Relaxed structures from a DFT study of Ti on W's site at the ⟨100⟩ edge dislocation in W (Im-3m)

They can include metastable forms and reference structures, such as a clean host or a free molecule. Learned potentials proposed many of the starting structures, and made any amorphous part.

The defect in the dipole's cell (TiW587), relaxed in PBEsol with the first 382 atoms held:
588
Lattice="33.445 0 0 0.0809 31.2054 2.2307 0 0 8.9226" pbc="T T T"
W 15.821 0.064 2.232
W 12.425 0.322 2.232
W 24.232 1.835 2.231
W 20.968 1.888 2.232
W 27.504 1.912 2.231
W 30.802 2.045 2.232
W 17.658 2.068 2.232
W 0.664 2.185 2.232
W 3.999 2.333 2.232
W 14.274 2.309 2.232
W 7.396 2.539 2.232
W 10.779 2.627 2.232
W 22.636 4.068 2.231
W 25.859 4.076 2.231
W 19.402 4.161 2.232
W 29.096 4.163 2.231
W 16.137 4.323 2.232
W 32.348 4.284 2.231
W 2.171 4.414 2.232
W 12.809 4.541 2.233
W 5.481 4.56 2.232
W 8.957 4.834 2.232
W 21.084 6.326 2.231
W 24.266 6.288 2.231
W 27.449 6.329 2.231
W 17.896 6.437 2.232
W 30.641 6.422 2.231
W 0.392 6.541 2.232
W 14.69 6.59 2.232
W 3.595 6.667 2.232
W 11.393 6.681 2.233
W 6.807 6.814 2.232
W 22.718 8.534 2.231
W 25.854 8.534 2.232
W 19.59 8.608 2.232
W 28.993 8.598 2.231
W 16.487 8.743 2.232
W 32.126 8.707 2.232
W 1.792 8.837 2.232
W 13.454 8.913 2.232
W 4.85 8.987 2.232
W 7.802 9.185 2.233
W 10.563 9.183 2.232
W 21.205 10.814 2.231
W 24.3 10.77 2.231
W 27.401 10.803 2.231
W 18.135 10.932 2.232
W 30.495 10.9 2.231
W 0.12 11.032 2.232
W 15.109 11.109 2.232
W 3.159 11.185 2.232
W 12.132 11.34 2.232
W 6.156 11.366 2.233
W 9.147 11.52 2.232
W 22.769 13.034 2.231
W 25.846 13.027 2.231
W 19.71 13.134 2.232
W 28.918 13.105 2.231
W 31.969 13.237 2.232
W 16.683 13.304 2.232
W 13.679 13.516 2.232
W 21.245 15.331 2.231
W 24.306 15.262 2.231
W 27.367 15.314 2.231
W 30.408 15.446 2.232
W 18.22 15.505 2.232
W 15.21 15.702 2.232
W 22.773 17.513 2.232
W 25.827 17.508 2.231
W 28.854 17.647 2.232
W 19.751 17.691 2.232
W 16.747 17.902 2.232
W 24.283 19.686 2.232
W 27.274 19.84 2.231
W 21.297 19.866 2.232
W 18.321 20.097 2.232
W 22.867 22.024 2.232
W 25.628 22.022 2.231
W 19.975 22.294 2.232
W 16.943 22.464 2.232
W 26.622 24.393 2.232
W 22.036 24.525 2.231
W 18.74 24.617 2.232
W 24.471 26.372 2.232
W 27.949 26.646 2.232
W 20.621 26.665 2.232
W 17.293 26.883 2.232
W 22.651 28.58 2.232
W 26.033 28.667 2.232
W 19.156 28.898 2.232
W 29.43 28.874 2.232
W 15.771 29.138 2.232
W 24.314 30.817 2.231
W 21.004 30.885 2.232
W 27.634 30.936 2.232
W 17.608 31.142 2.232
W 30.98 31.095 2.232
W 14.101 0.205 4.463
W 22.601 1.844 4.462
W 25.863 1.861 4.462
W 19.317 1.969 4.462
W 29.15 1.976 4.462
W 32.454 2.115 4.462
W 15.971 2.182 4.463
W 2.324 2.257 4.463
W 5.684 2.424 4.463
W 12.457 2.529 4.462
W 9.075 2.605 4.463
W 21.022 4.102 4.462
W 24.245 4.059 4.462
W 27.475 4.113 4.462
W 17.77 4.238 4.462
W 30.719 4.221 4.462
W 0.532 4.348 4.462
W 14.488 4.428 4.463
W 3.808 4.481 4.462
W 7.179 4.674 4.463
W 10.594 4.912 4.462
W 22.674 6.297 4.462
W 25.855 6.3 4.462
W 19.489 6.374 4.462
W 29.042 6.37 4.462
W 16.29 6.512 4.463
W 32.237 6.48 4.462
W 1.988 6.603 4.462
W 5.187 6.731 4.463
W 13.061 6.655 4.463
W 8.479 6.904 4.462
W 24.284 8.525 4.462
W 21.151 8.563 4.462
W 27.423 8.559 4.462
W 30.56 8.65 4.462
W 18.032 8.67 4.462
W 0.24 8.77 4.463
W 14.951 8.826 4.463
W 3.329 8.908 4.463
W 11.968 9.009 4.462
W 6.335 9.067 4.464
W 9.197 9.36 4.463
W 22.75 10.782 4.462
W 25.85 10.777 4.462
W 28.95 10.845 4.462
W 19.666 10.865 4.462
W 16.614 11.014 4.463
W 32.033 10.962 4.462
W 1.644 11.107 4.463
W 13.614 11.212 4.463
W 4.661 11.273 4.463
W 7.637 11.475 4.463
W 10.658 11.481 4.463
W 24.307 13.019 4.462
W 21.236 13.073 4.462
W 27.384 13.057 4.462
W 18.192 13.211 4.462
W 30.446 13.166 4.462
W 0.043 13.313 4.463
W 15.179 13.408 4.463
W 12.176 13.619 4.463
W 22.773 15.28 4.462
W 25.84 15.273 4.462
W 19.729 15.409 4.462
W 28.889 15.375 4.462
W 16.715 15.603 4.463
W 24.299 17.484 4.462
W 21.254 17.587 4.462
W 27.344 17.567 4.462
W 18.251 17.799 4.463
W 22.772 19.725 4.462
W 25.793 19.731 4.462
W 28.769 19.934 4.463
W 19.815 19.994 4.463
W 16.815 20.193 4.462
W 24.233 21.846 4.462
W 27.095 22.14 4.462
W 21.462 22.197 4.463
W 18.479 22.38 4.463
W 24.951 24.303 4.463
W 28.242 24.476 4.462
W 20.368 24.551 4.462
W 17.139 24.695 4.463
W 22.834 26.295 4.463
W 26.25 26.533 4.463
W 18.942 26.778 4.462
W 24.354 28.601 4.462
W 20.972 28.678 4.463
W 27.746 28.783 4.462
W 17.459 29.025 4.463
W 22.663 30.819 4.462
W 25.969 30.86 4.463
W 19.329 31.001 4.462
W 29.31 31.017 4.463
W 15.821 0.064 6.694
W 12.425 0.322 6.694
W 24.232 1.835 6.693
W 20.968 1.888 6.693
W 27.504 1.912 6.693
W 30.802 2.045 6.693
W 17.658 2.068 6.693
W 0.664 2.185 6.693
W 3.999 2.333 6.693
W 14.274 2.309 6.694
W 7.396 2.539 6.694
W 10.779 2.627 6.694
W 22.636 4.068 6.693
W 25.859 4.076 6.693
W 19.402 4.161 6.693
W 29.096 4.163 6.693
W 16.137 4.323 6.693
W 32.348 4.284 6.693
W 2.171 4.414 6.693
W 12.809 4.541 6.694
W 5.481 4.56 6.694
W 8.957 4.834 6.694
W 21.084 6.326 6.693
W 24.266 6.288 6.693
W 27.449 6.329 6.693
W 17.896 6.437 6.693
W 30.641 6.422 6.693
W 0.392 6.541 6.693
W 14.69 6.59 6.693
W 3.595 6.667 6.693
W 11.393 6.681 6.694
W 6.807 6.814 6.693
W 22.718 8.534 6.693
W 25.854 8.534 6.693
W 19.59 8.608 6.693
W 28.993 8.598 6.693
W 16.487 8.743 6.693
W 32.126 8.707 6.693
W 1.792 8.837 6.693
W 13.454 8.913 6.693
W 4.85 8.987 6.694
W 7.802 9.185 6.694
W 10.563 9.183 6.694
W 21.205 10.814 6.693
W 24.3 10.77 6.692
W 27.401 10.803 6.693
W 18.135 10.932 6.693
W 30.495 10.9 6.693
W 0.12 11.032 6.693
W 15.109 11.109 6.693
W 3.159 11.185 6.693
W 12.132 11.34 6.693
W 6.156 11.366 6.694
W 9.147 11.52 6.694
W 22.769 13.034 6.693
W 25.846 13.027 6.693
W 19.71 13.134 6.693
W 28.918 13.105 6.693
W 31.969 13.237 6.693
W 16.683 13.304 6.693
W 13.679 13.516 6.694
W 21.245 15.331 6.693
W 24.306 15.262 6.693
W 27.367 15.314 6.692
W 30.408 15.446 6.693
W 18.22 15.505 6.693
W 15.21 15.702 6.693
W 22.773 17.513 6.693
W 25.827 17.508 6.693
W 28.854 17.647 6.693
W 19.751 17.691 6.693
W 16.747 17.902 6.693
W 24.283 19.686 6.693
W 27.274 19.84 6.693
W 21.297 19.866 6.693
W 18.321 20.097 6.693
W 22.867 22.024 6.693
W 25.628 22.022 6.692
W 19.975 22.294 6.693
W 16.943 22.464 6.693
W 26.622 24.393 6.693
W 22.036 24.525 6.692
W 18.74 24.617 6.693
W 24.471 26.372 6.693
W 27.949 26.646 6.693
W 20.621 26.665 6.693
W 17.293 26.883 6.693
W 22.651 28.58 6.693
W 26.033 28.667 6.693
W 19.156 28.898 6.693
W 29.43 28.874 6.694
W 15.771 29.138 6.694
W 24.314 30.817 6.693
W 21.004 30.885 6.693
W 27.634 30.936 6.693
W 17.608 31.142 6.693
W 30.98 31.095 6.693
W 14.101 0.205 8.925
W 22.601 1.844 8.924
W 25.863 1.861 8.924
W 19.317 1.969 8.924
W 29.15 1.976 8.924
W 32.454 2.115 8.924
W 15.971 2.182 8.924
W 2.324 2.257 8.924
W 5.684 2.424 8.925
W 12.457 2.529 8.924
W 9.075 2.605 8.925
W 21.022 4.102 8.924
W 24.245 4.059 8.924
W 27.475 4.113 8.924
W 17.77 4.238 8.924
W 30.719 4.221 8.924
W 0.532 4.348 8.924
W 14.488 4.428 8.925
W 3.808 4.481 8.924
W 7.179 4.674 8.924
W 10.594 4.912 8.924
W 22.674 6.297 8.924
W 25.855 6.3 8.924
W 19.489 6.374 8.924
W 29.042 6.37 8.923
W 16.29 6.512 8.924
W 32.237 6.48 8.924
W 1.988 6.603 8.924
W 5.187 6.731 8.925
W 13.061 6.655 8.925
W 8.479 6.904 8.924
W 24.284 8.525 8.924
W 21.151 8.563 8.924
W 27.423 8.559 8.924
W 30.56 8.65 8.924
W 18.032 8.67 8.924
W 0.24 8.77 8.924
W 14.951 8.826 8.924
W 3.329 8.908 8.924
W 11.968 9.009 8.924
W 6.335 9.067 8.925
W 9.196 9.36 8.925
W 22.75 10.782 8.924
W 25.85 10.777 8.924
W 28.95 10.845 8.924
W 19.666 10.865 8.924
W 16.614 11.014 8.925
W 32.033 10.962 8.924
W 1.644 11.107 8.925
W 13.614 11.212 8.924
W 4.661 11.273 8.925
W 7.637 11.475 8.925
W 10.658 11.481 8.925
W 24.307 13.019 8.924
W 21.236 13.073 8.924
W 27.384 13.057 8.924
W 18.192 13.211 8.924
W 30.446 13.166 8.924
W 0.043 13.313 8.925
W 15.179 13.408 8.924
W 12.176 13.619 8.925
W 22.773 15.28 8.924
W 25.84 15.273 8.924
W 19.729 15.409 8.924
W 28.889 15.375 8.924
W 16.715 15.603 8.924
W 24.299 17.484 8.923
W 21.254 17.587 8.923
W 27.344 17.567 8.923
W 18.251 17.799 8.923
W 22.772 19.725 8.923
W 25.793 19.731 8.923
W 28.769 19.934 8.923
W 19.815 19.994 8.923
W 16.815 20.193 8.923
W 24.233 21.846 8.923
W 27.095 22.14 8.923
W 21.462 22.197 8.924
W 18.479 22.38 8.923
W 24.951 24.303 8.924
W 28.242 24.476 8.923
W 20.368 24.551 8.923
W 17.139 24.695 8.923
W 22.834 26.295 8.924
W 26.25 26.533 8.923
W 18.942 26.778 8.923
W 24.354 28.601 8.923
W 20.972 28.678 8.924
W 27.746 28.783 8.923
W 17.459 29.025 8.923
W 22.663 30.819 8.923
W 25.969 30.86 8.923
W 19.329 31.001 8.923
W 29.31 31.017 8.923
W 2.45 0.111 2.232
W 5.795 0.269 2.232
W 9.115 0.388 2.233
W 1.557 13.392 2.232
W 4.576 13.559 2.233
W 7.603 13.698 2.233
W 10.657 13.693 2.232
W 33.438 15.604 2.232
W 3.022 15.762 2.234
W 6.063 15.892 2.233
W 9.124 15.946 2.234
W 12.184 15.876 2.232
W 31.873 17.815 2.232
W 1.461 17.971 2.233
W 4.513 18.099 2.231
W 13.719 18.073 2.232
W 7.582 18.178 2.231
W 10.659 18.174 2.233
W 30.271 20.022 2.232
W 33.31 20.175 2.233
W 2.936 20.307 2.231
W 15.294 20.275 2.232
W 6.028 20.408 2.239
W 9.128 20.438 2.231
W 12.223 20.394 2.233
W 28.579 22.219 2.231
W 31.637 22.37 2.232
W 1.302 22.499 2.234
W 4.435 22.607 2.229
W 13.84 22.599 2.232
W 7.577 22.672 2.228
W 10.713 22.672 2.234
W 29.834 24.54 2.232
W 33.039 24.665 2.233
W 2.79 24.782 2.231
W 15.533 24.769 2.232
W 5.981 24.871 2.239
W 9.163 24.917 2.231
W 12.344 24.88 2.233
W 31.259 26.792 2.232
W 1.084 26.921 2.233
W 4.335 27.044 2.231
W 14.027 27.045 2.232
W 7.57 27.132 2.231
W 10.792 27.137 2.233
W 32.766 29.021 2.232
W 2.629 29.16 2.234
W 5.925 29.295 2.233
W 12.461 29.318 2.232
W 9.197 29.369 2.234
W 0.782 0.036 4.463
W 4.119 0.189 4.462
W 7.46 0.346 4.463
W 10.766 0.388 4.463
W 3.068 13.475 4.463
W 6.086 13.64 4.463
W 9.13 13.723 4.463
W 31.923 15.523 4.463
W 1.507 15.684 4.463
W 4.54 15.833 4.463
W 13.7 15.797 4.463
W 7.59 15.935 4.464
W 10.656 15.927 4.463
W 30.362 17.733 4.463
W 33.389 17.895 4.463
W 2.987 18.046 4.463
W 15.237 17.996 4.462
W 6.046 18.149 4.463
W 12.191 18.135 4.463
W 9.118 18.195 4.463
W 31.785 20.1 4.463
W 1.394 20.245 4.463
W 13.763 20.342 4.463
W 4.478 20.357 4.463
W 7.579 20.427 4.464
W 10.681 20.426 4.463
W 30.101 22.299 4.463
W 33.19 22.437 4.463
W 15.397 22.537 4.463
W 2.879 22.556 4.464
Ti 6.007 22.647 4.464
W 12.279 22.644 4.463
W 9.136 22.681 4.463
W 31.441 24.604 4.463
W 1.191 24.725 4.463
W 4.384 24.837 4.464
W 13.94 24.833 4.462
W 7.577 24.909 4.464
W 10.758 24.909 4.463
W 29.622 26.726 4.463
W 32.901 26.858 4.463
W 2.717 26.979 4.463
W 15.659 26.969 4.463
W 5.955 27.092 4.463
W 9.18 27.142 4.463
W 12.405 27.104 4.463
W 31.105 28.95 4.462
W 0.976 29.091 4.463
W 4.28 29.229 4.463
W 14.113 29.237 4.463
W 7.566 29.344 4.463
W 10.828 29.363 4.463
W 32.648 31.17 4.462
W 2.45 0.111 6.693
W 5.795 0.27 6.694
W 9.115 0.388 6.694
W 1.557 13.392 6.694
W 4.576 13.559 6.694
W 7.603 13.698 6.694
W 10.657 13.693 6.694
W 33.438 15.604 6.693
W 3.022 15.762 6.693
W 6.063 15.892 6.694
W 9.124 15.946 6.693
W 12.184 15.876 6.694
W 31.873 17.815 6.693
W 1.461 17.971 6.693
W 4.513 18.099 6.696
W 13.719 18.073 6.693
W 7.582 18.178 6.696
W 10.659 18.174 6.693
W 30.271 20.022 6.693
W 33.31 20.175 6.693
W 2.936 20.307 6.696
W 15.294 20.275 6.693
W 6.028 20.407 6.689
W 9.128 20.438 6.696
W 12.223 20.394 6.693
W 28.579 22.22 6.693
W 31.637 22.37 6.693
W 1.302 22.499 6.693
W 4.435 22.607 6.699
W 13.84 22.599 6.693
W 7.577 22.672 6.699
W 10.713 22.672 6.692
W 29.834 24.54 6.694
W 33.039 24.665 6.694
W 2.79 24.782 6.696
W 15.533 24.769 6.693
W 5.981 24.871 6.689
W 9.163 24.917 6.696
W 12.344 24.88 6.694
W 31.259 26.792 6.693
W 1.084 26.921 6.694
W 4.335 27.044 6.696
W 14.026 27.045 6.693
W 7.57 27.132 6.696
W 10.792 27.137 6.694
W 32.766 29.021 6.693
W 2.629 29.16 6.692
W 5.925 29.295 6.694
W 12.461 29.318 6.693
W 9.197 29.369 6.693
W 0.782 0.036 8.924
W 4.119 0.189 8.924
W 7.461 0.346 8.925
W 10.766 0.388 8.925
W 3.068 13.475 8.924
W 6.086 13.639 8.925
W 9.13 13.723 8.925
W 31.923 15.524 8.924
W 1.507 15.683 8.924
W 4.54 15.83 8.925
W 13.7 15.798 8.924
W 7.59 15.933 8.925
W 10.656 15.927 8.924
W 30.362 17.732 8.924
W 33.388 17.895 8.924
W 2.984 18.04 8.925
W 15.237 17.996 8.924
W 6.046 18.147 8.925
W 12.193 18.135 8.924
W 9.122 18.188 8.925
W 31.786 20.1 8.924
W 1.398 20.246 8.925
W 13.762 20.342 8.924
W 4.482 20.356 8.925
W 7.576 20.424 8.925
W 10.676 20.427 8.925
W 30.102 22.299 8.924
W 33.194 22.437 8.924
W 15.397 22.537 8.924
W 2.878 22.556 8.925
W 6.006 22.646 8.925
W 12.274 22.644 8.925
W 9.137 22.682 8.925
W 31.442 24.603 8.924
W 1.196 24.725 8.925
W 4.389 24.84 8.925
W 13.939 24.833 8.924
W 7.572 24.91 8.925
W 10.753 24.908 8.925
W 29.621 26.726 8.924
W 32.899 26.857 8.924
W 2.712 26.985 8.925
W 15.659 26.969 8.924
W 5.955 27.095 8.925
W 9.184 27.148 8.925
W 12.406 27.104 8.924
W 31.105 28.95 8.924
W 0.976 29.091 8.924
W 4.28 29.232 8.924
W 14.112 29.237 8.924
W 7.566 29.347 8.925
W 10.828 29.363 8.925
W 32.647 31.17 8.924

The defect in the perfect supercell (TiW251), relaxed in PBEsol with the first 46 atoms held:
252
Lattice="22.0824 0 0 11.0412 20.0759 0 0 0 8.9226" pbc="T T T"
W 11.041 2.231 0
W 11.041 6.692 0
W 9.464 8.923 0
W 12.619 8.923 0
W 15.773 8.923 0
W 20.505 11.153 0
W 23.66 11.153 0
W 26.814 11.153 0
W 22.082 13.384 0
W 22.082 17.845 0
W 11.041 0 2.231
W 11.041 4.461 2.231
W 9.464 6.692 2.231
W 12.619 6.692 2.231
W 7.887 8.923 2.231
W 11.041 8.923 2.231
W 14.196 8.923 2.231
W 18.928 11.153 2.231
W 22.082 11.153 2.231
W 25.237 11.153 2.231
W 20.505 13.384 2.231
W 23.66 13.384 2.231
W 22.082 15.615 2.231
W 11.041 2.231 4.461
W 11.041 6.692 4.461
W 9.464 8.923 4.461
W 12.619 8.923 4.461
W 15.773 8.923 4.461
W 20.505 11.153 4.461
W 23.66 11.153 4.461
W 26.814 11.153 4.461
W 22.082 13.384 4.461
W 22.082 17.845 4.461
W 11.041 0 6.692
W 11.041 4.461 6.692
W 9.464 6.692 6.692
W 12.619 6.692 6.692
W 7.887 8.923 6.692
W 11.041 8.923 6.692
W 14.196 8.923 6.692
W 18.928 11.153 6.692
W 22.082 11.153 6.692
W 25.237 11.153 6.692
W 20.505 13.384 6.692
W 23.66 13.384 6.692
W 22.082 15.615 6.692
Ti 0 0 0
W 3.147 0 -0.001
W 6.31 0 0
W 9.464 0 0
W 12.618 0 0
W 15.772 0 0
W 18.935 0 0.001
W 1.579 2.232 0
W 4.734 2.229 0
W 7.887 2.231 0
W 14.195 2.231 0
W 17.348 2.229 0
W 20.503 2.233 0
W 3.15 4.454 0
W 6.307 4.46 0
W 9.463 4.461 0
W 12.619 4.462 0
W 15.775 4.461 0
W 18.932 4.455 0
W 22.082 4.46 0
W 4.732 6.691 0
W 7.887 6.692 0
W 14.196 6.693 0
W 17.351 6.692 0
W 20.505 6.69 0
W 23.659 6.69 0
W 6.309 8.922 0
W 18.927 8.922 0
W 22.082 8.922 0
W 25.237 8.922 0
W 7.886 11.154 0
W 11.041 11.154 0
W 14.196 11.154 0
W 17.35 11.154 0
W 9.464 13.386 0
W 12.618 13.386 0
W 15.773 13.385 0
W 18.928 13.384 0
W 25.236 13.384 0
W 28.392 13.384 0
W 11.041 15.616 0
W 14.191 15.622 0
W 17.348 15.615 0
W 20.504 15.615 0
W 23.66 15.615 0
W 26.816 15.616 0
W 29.973 15.622 0
W 12.621 17.843 0
W 15.775 17.847 0
W 18.928 17.845 0
W 25.236 17.845 0
W 28.389 17.847 0
W 31.544 17.844 0
W 1.578 0 2.235
W 4.733 0 2.229
W 7.887 0 2.23
W 14.195 0 2.231
W 17.348 0 2.23
W 20.503 0 2.236
W 3.153 2.229 2.232
W 6.309 2.23 2.231
W 9.463 2.231 2.231
W 12.618 2.231 2.231
W 15.774 2.23 2.231
W 18.928 2.229 2.232
W 22.082 2.225 2.225
W 4.73 4.46 2.23
W 7.886 4.461 2.231
W 14.196 4.461 2.231
W 17.352 4.46 2.23
W 20.506 4.462 2.233
W 23.659 4.463 2.233
W 6.309 6.691 2.231
W 15.774 6.692 2.231
W 18.928 6.69 2.229
W 22.082 6.692 2.231
W 25.236 6.69 2.23
W 17.35 8.923 2.231
W 20.505 8.922 2.23
W 23.66 8.922 2.23
W 26.815 8.923 2.231
W 6.309 11.152 2.231
W 9.464 11.154 2.23
W 12.619 11.154 2.23
W 15.774 11.153 2.231
W 7.887 13.386 2.229
W 11.041 13.384 2.231
W 14.196 13.386 2.229
W 17.35 13.385 2.231
W 26.815 13.384 2.231
W 9.465 15.614 2.232
W 12.617 15.614 2.232
W 15.771 15.616 2.23
W 18.927 15.615 2.231
W 25.237 15.615 2.23
W 28.393 15.616 2.23
W 14.194 17.847 2.232
W 17.349 17.846 2.23
W 20.505 17.845 2.231
W 23.66 17.845 2.231
W 26.815 17.846 2.23
W 29.97 17.847 2.232
W 11.041 17.851 2.225
W 0 0 4.461
W 3.146 0 4.462
W 6.305 0 4.462
W 9.463 0 4.461
W 12.619 0 4.462
W 15.777 0 4.461
W 18.936 0 4.461
W 1.575 2.236 4.461
W 4.729 2.229 4.461
W 7.886 2.23 4.461
W 14.196 2.231 4.462
W 17.353 2.229 4.462
W 20.507 2.235 4.462
W 3.154 4.461 4.462
W 6.308 4.46 4.462
W 9.463 4.461 4.462
W 12.619 4.462 4.461
W 15.774 4.46 4.461
W 18.928 4.461 4.462
W 22.082 4.463 4.462
W 4.732 6.692 4.461
W 7.886 6.692 4.462
W 14.196 6.692 4.462
W 17.351 6.692 4.461
W 20.504 6.693 4.461
W 23.66 6.693 4.462
W 6.309 8.922 4.461
W 18.927 8.922 4.461
W 22.082 8.923 4.461
W 25.237 8.921 4.461
W 7.886 11.154 4.461
W 11.041 11.153 4.461
W 14.196 11.154 4.461
W 17.351 11.154 4.461
W 9.464 13.383 4.461
W 12.619 13.383 4.461
W 15.773 13.384 4.461
W 18.927 13.384 4.461
W 25.237 13.384 4.461
W 28.391 13.384 4.461
W 11.041 15.613 4.461
W 14.195 15.615 4.461
W 17.349 15.616 4.461
W 20.504 15.615 4.462
W 23.66 15.615 4.461
W 26.815 15.615 4.461
W 29.969 15.615 4.461
W 12.616 17.841 4.461
W 15.77 17.847 4.461
W 18.927 17.845 4.461
W 25.237 17.846 4.461
W 28.394 17.847 4.461
W 31.548 17.84 4.461
W 1.579 0 6.687
W 4.734 0 6.693
W 7.887 0 6.692
W 14.195 0 6.692
W 17.349 0 6.694
W 20.504 0 6.687
W 3.153 2.229 6.69
W 6.309 2.23 6.692
W 9.464 2.231 6.692
W 12.619 2.231 6.692
W 15.774 2.23 6.692
W 18.929 2.229 6.691
W 22.082 2.225 6.698
W 4.731 4.46 6.693
W 7.886 4.461 6.692
W 14.196 4.461 6.692
W 17.352 4.46 6.693
W 20.506 4.463 6.691
W 23.659 4.462 6.69
W 6.309 6.691 6.692
W 15.774 6.692 6.692
W 18.928 6.69 6.694
W 22.082 6.692 6.692
W 25.236 6.69 6.693
W 17.35 8.923 6.692
W 20.505 8.922 6.692
W 23.66 8.922 6.692
W 26.815 8.923 6.692
W 6.309 11.153 6.692
W 9.464 11.154 6.692
W 12.619 11.154 6.692
W 15.773 11.153 6.692
W 7.887 13.386 6.693
W 11.041 13.384 6.692
W 14.195 13.386 6.693
W 17.35 13.384 6.692
W 26.815 13.384 6.692
W 9.464 15.614 6.69
W 12.617 15.614 6.69
W 15.772 15.616 6.692
W 18.927 15.615 6.692
W 25.237 15.615 6.692
W 28.393 15.616 6.692
W 14.195 17.847 6.69
W 17.35 17.846 6.692
W 20.505 17.845 6.692
W 23.66 17.845 6.692
W 26.815 17.846 6.692
W 29.97 17.847 6.69
W 11.041 17.851 6.697
